Calculated properties

formula & space group & method & lightness (L*) & a* value & CIELAB b* & C*ab \\
\hline
SrAgIn6 & P4/mmm & DFT (r2SCAN) & 84 & 1 & -3 & 3 \\
SrPt4ZnSb & R-3, rhombohedral & DFT (r2SCAN) & 82 & -3 & 5 & 6 \\
Mg2Au5Ga & Pbam & DFT (r2SCAN) & 91 & 0.00 & 2 & 2 \\
La4BiTe3 & Cmmm, orthorhombic & r2SCAN+rVV10 & 56 & 2 & -6 & 6 \\
AuRhTe4 & P2/m, monoclinic & r2SCAN+rVV10 & 80 & -2 & 3 & 4 \\
CoNiIr & Imm2, orthorhombic & DFT (r2SCAN) & 85 & 1 & 1 & 2 \\
CaY3Te4 & Cmmm, orthorhombic & r2SCAN+rVV10 & 41 & 23 & -9 & 24 \\
Sc2NbRu3 & Cmmm, orthorhombic & DFT (r2SCAN) & 79 & 1 & 1 & 2 \\
Pt8Te & I4/mmm, tetragonal & DFT (r2SCAN) & 87 & 1 & 3 & 3 \\
Ag2Au2Sb & P4/mbm & DFT (r2SCAN) & 89 & -3 & 6 & 7 \\
CaRhGaGe2 & I-4m2, tetragonal & DFT (r2SCAN) & 76 & 1 & -1 & 1 \\
ZnGa8Al2 & C2/m, monoclinic & DFT (r2SCAN) & 95 & 0.00 & 0.00 & 0.00 \\
Y2Au6Al & P-3m1 & DFT (r2SCAN) & 90 & -5 & 12 & 13 \\
Re2Co21B6 & Fm-3m & DFT (r2SCAN) & 82 & 0.00 & 4 & 4 \\
IrGaGe2 & Cmcm, orthorhombic & DFT (r2SCAN) & 76 & 1 & -2 & 2 \\
ScNi6Si6 & P6/mmm & DFT (r2SCAN) & 75 & 3 & 5 & 6 \\
La2Mg2In3 & Cmcm, orthorhombic & DFT (r2SCAN) & 81 & -2 & 5 & 5 \\
Cu5AgZn2 & Amm2, orthorhombic & DFT (r2SCAN) & 91 & 0.00 & 13 & 13 \\
Sr2AuGeSi2 & Fmmm, orthorhombic & DFT (r2SCAN) & 71 & -3 & -3 & 4 \\
CaLa2Y2 & R-3m, rhombohedral & DFT (r2SCAN) & 81 & 1 & -1 & 1 \\
Ba2NiPdZn6 & Fm-3m, cubic & DFT (r2SCAN) & 77 & -8 & -4 & 9 \\
La2AgSn8 & P4/mmm & DFT (r2SCAN) & 88 & 0.00 & 5 & 5 \\
Co4In & I4/m, tetragonal & DFT (r2SCAN) & 82 & -1 & 6 & 6 \\
La2Rh4Sb3 & Cmce, orthorhombic & DFT (r2SCAN) & 74 & 2 & 4 & 4 \\
ScAg2Bi & P4/mmm, tetragonal & DFT (r2SCAN) & 78 & 2 & 1 & 2 \\
La2AgAuGe2 & P-6m2, hexagonal & DFT (r2SCAN) & 72 & 1 & 0.00 & 1 \\
Y3MgAg3In2 & Amm2, orthorhombic & DFT (r2SCAN) & 79 & 1 & 4 & 4 \\
Ti2CoIr2AuAl2 & P-4m2, tetragonal & DFT (r2SCAN) & 72 & 3 & -4 & 5 \\
SrMg3Ga2 & Immm, orthorhombic & DFT (r2SCAN) & 82 & 1 & -3 & 3 \\
LuCo6Ge6 & P6/mmm, hexagonal & DFT (r2SCAN) & 73 & 0.00 & -2 & 2 \\
Ca2ScPd9 & P4/mmm, tetragonal & DFT (r2SCAN) & 77 & 2 & -2 & 3 \\
Mg4MnTa3N8 & R-3m & DFT (r2SCAN) & 53 & -1 & -2 & 2 \\